formula	space group	functional	magnetization M [Bohr magnetons per atom]
La2Rh4GeSb3	P-4m2	r2SCAN meta-GGA	0.07
ruthenium(IV) bromide (RuBr4)	P2/m	r²SCAN+rVV10	0.00
Ni6Y12Sb	Im-3	r2SCAN meta-GGA	0.06
Cu2TiV3P6O24	P1	r²SCAN+U	0.08
HfCeNa2Se4	P2/m	r²SCAN+rVV10	0.00
HfCsCl14	P1	r²SCAN+rVV10	0.06
pyroxene NiCaGe2O6	-	r²SCAN+U	0.00
CuNi3	C2/m	r2SCAN meta-GGA	0.48